Task: estimate the rev-vdW-DF2 result for the dissociation of adsorbed Ti(NH3)Cl3 into adsorbed Ti(NH3)Cl2 and Cl on the N/Ti-terminated TiN(100) surface (remark: this method puts whole depositions too far uphill).
Answer: reaction energy relative to isolated adsorbed species, without coadsorbate interactions 0.80 eV

Q: What does PBE0-D3(BJ)//ωB97X-D3(BJ) give for the gas-phase dissociative ionization e⁻ + TiCl2Br → TiClBr⁺ + Cl + 2 e⁻ (remark: not checked against measurements)?
A: The thermochemical threshold Eth(0 K) is 12.45 eV.